First-principles data

Pd7 Si2 Sn1 in No. 139
functional: DFT (r2SCAN)
⟨q_Bader⟩(Pd): -0.38 e
⟨q_Bader⟩(Sn): 0.79 e
⟨q_Bader⟩(Si): 0.95 e

Cr1 F4 Na1 in No. 14
functional: r²SCAN+U
⟨q_Bader⟩(Na): 0.91 e
⟨q_Bader⟩(Cr): 2.08 e
⟨q_Bader⟩(F): -0.75 e

La1 Pd6 Y1 in No. 123
functional: DFT (r2SCAN)
⟨q_Bader⟩(La): 1.46 e
⟨q_Bader⟩(Y): 1.74 e
⟨q_Bader⟩(Pd): -0.53 e

Ag1 Pt2 Rh1 Sc4 in No. 166
functional: DFT (r2SCAN)
⟨q_Bader⟩(Sc): 1.63 e
⟨q_Bader⟩(Rh): -1.50 e
⟨q_Bader⟩(Pt): -2.04 e
⟨q_Bader⟩(Ag): -0.94 e